DFT-PBE run on tetragonal B2CNi2Y (100) in I4/mmm, 3.5 Å thick finished: mean distance to the nearest neighbour = 1.809 Å, distance between the film's outermost nuclei = 1.934 Å, shortest distance between two atoms = 1.472 Å
DFT-PBEsol run on orthorhombic platinum palladium nickel silicide PtPd2Ni3Si3 (010) in Amm2, 15.7 Å thick finished: mean distance to the nearest neighbour = 2.332 Å, distance between the film's outermost nuclei = 14.38 Å, shortest distance between two atoms = 2.268 Å
DFT-PBE run on TiAl3-type Pd3Ta (100), 7.9 Å thick finished: mean distance to the nearest neighbour = 2.663 Å, distance between the film's outermost nuclei = 5.976 Å, shortest distance between two atoms = 2.639 Å
DFT-PBE run on ordered In0.5Al0.5P, (11-20) surface slab, approximately 8 Å thick, {110} in cubic notation, with nitrogen replacing the outermost phosphorus finished: mean distance to the nearest neighbour = 2.184 Å, height between the outermost atoms = 6.134 Å, distance from a replaced site to the nearest atom of the rest of the film = 1.831 Å
DFT-PBEsol run on monoclinic iron cobalt silicide FeCoSi4 (001) in C2/m, 19.3 Å thick (remark: doubtful) finished: mean distance to the nearest neighbour = 2.283 Å, distance between the film's outermost nuclei = 18.41 Å, shortest distance between two atoms = 2.250 Å
DFT-r2SCAN run on monoclinic ordered Cd0.5Zn0.5O (010) in Cm, 6.8 Å thick finished: mean distance to the nearest neighbour = 1.972 Å, distance between the film's outermost nuclei = 5.535 Å, shortest distance between two atoms = 1.874 Å
DFT (LDA) run on rhombohedral HgSeTeZn (11-20) in R3m, 6.4 Å thick finished: mean distance to the nearest neighbour = 2.503 Å, distance between the film's outermost nuclei = 4.981 Å, shortest distance between two atoms = 2.390 Å
DFT-PBEsol run on orthorhombic PdSSe (100) in Pca21, 8.7 Å thick finished: mean distance to the nearest neighbour = 2.271 Å, distance between the film's outermost nuclei = 7.454 Å, shortest distance between two atoms = 2.203 Å
DFT-PBE run on hexagonal sodium copper arsenide NaCuAs (11-20) in P63/mmc, 4.1 Å thick finished: mean distance to the nearest neighbour = 2.511 Å, distance between the film's outermost nuclei = 2.880 Å, shortest distance between two atoms = 2.271 Å
DFT-PBE run on monoclinic barium sulfide BaS2 (010) in C2/c, 9.6 Å thick finished: mean distance to the nearest neighbour = 2.446 Å, distance between the film's outermost nuclei = 7.487 Å, shortest distance between two atoms = 2.097 Å
DFT-PBEsol run on orthorhombic manganese cobalt nickel boride MnCoNi2B2 (110) in Fmm2, 5.4 Å thick finished: mean distance to the nearest neighbour = 2.010 Å, distance between the film's outermost nuclei = 4.501 Å, shortest distance between two atoms = 1.928 Å
DFT (LDA) run on rutile GeO2 (100), 6.6 Å thick finished: mean distance to the nearest neighbour = 1.840 Å, distance between the film's outermost nuclei = 6.308 Å, shortest distance between two atoms = 1.817 Å
DFT-PBEsol run on zinc-blende InSb (110) in F-43m, 9.2 Å thick finished: mean distance to the nearest neighbour = 2.804 Å, distance between the film's outermost nuclei = 7.538 Å, shortest distance between two atoms = 2.792 Å
DFT-PBEsol run on orthorhombic CsP2S6Tl (100) in Imm2, 10.6 Å thick finished: mean distance to the nearest neighbour = 2.286 Å, distance between the film's outermost nuclei = 10.28 Å, shortest distance between two atoms = 1.970 Å
DFT-r2SCAN run on hexagonal CFO3RbSr (11-20) in P-6m2, 7.9 Å thick finished: mean distance to the nearest neighbour = 1.841 Å, distance between the film's outermost nuclei = 7.409 Å, shortest distance between two atoms = 1.263 Å
DFT-PBEsol run on monoclinic Al2CHf6N (110) in C2/m, 6.3 Å thick finished: mean distance to the nearest neighbour = 2.275 Å, distance between the film's outermost nuclei = 5.200 Å, shortest distance between two atoms = 2.026 Å